DFT results

When the initial uptake of bis(ethylbenzene)molybdenum after the inhibitor aniline (100 Pa; a full layer wherever it stays) on bare Mo(110) vs. amorphous Si$_{3}$N$_{4}$ (4.3 nm⁻² NH$_{2}$, 4.3 nm⁻² NH) (precursor at 10 Pa) is calculated with transition-state theory on optB88-vdW//r²SCAN+rVV10 (no better than guessing on published processes) (remark: r2SCAN+rVV10 missed its lab check on sticking probabilities; first steps on ideal surfaces, not a film's selectivity; one patch of a glass that a learned potential made; the slab has a lower form; this approach missed its lab check on selectivity; uptake on Mo(110) is rough; uptake on Si3N4 is rough), the base-10 logarithm of the uptake rate on Mo(110) relative to Si$_{3}$N$_{4}$ at 150 °C is -5.3, the base-10 logarithm of the uptake rate on Mo(110) relative to Si$_{3}$N$_{4}$ at 250 °C is -4.2 and the base-10 logarithm of the uptake rate on Mo(110) relative to Si$_{3}$N$_{4}$ at 350 °C is -3.3.